{"compound": "S diffusion along the Cu(111)/N-terminated TiN(111) coincidence interface", "system": "commensurate 4:3 interface supercell, rotated 30°, TiN strained -2.4%/-2.4%", "method": "RPBE", "remark": "the same calculation in r2SCAN missed its lab check; an idealized interface", "E_seg relative to the most stable bulk Cu site (negative = bound) [eV]": -0.18}
{"compound": "P impurity at the Σ17 (410)/[001] symmetric tilt boundary of fcc Cu", "system": "areal solute density 1.26 atoms/nm²", "method": "DFT-r2SCAN", "remark": "this method missed its lab check", "ΔE_seg of the lowest-energy segregation site vs. the most stable bulk Cu site (negative = favourable) [eV]": -0.79}